- non-crystalline In–Ga–Zn oxide with [In]:[Ga]:[Zn] = 1:1:2, Zn atom (bonded to 3 O; to 4 O without the defect; 3.37 Å from the defect) at an O vacancy holding one H (charge -1; as H on metal; the missing O was bonded to 1 In, 1 Ga and 1 Zn; nearest metals Ga at 1.7 Å, In at 2.2 Å, Zn at 2.4 Å, Zn at 3.1 Å and Zn at 3.2 Å): r²SCAN (remark: not checked against measurements; a learned potential made the glass; it may ionize in a larger cell; metals trap two of the electrons, and in HSE06 such forms are almost never as stable as charge +1; without the cell's charged background, about 0.2 eV higher per unit of positive charge; with the core hole its sign may differ) initial-state Zn 1s binding energy relative to the average for zinc in the defect-free film 0.21 eV, change in the atom's initial-state Zn 1s binding energy on introducing the defect 0.08 eV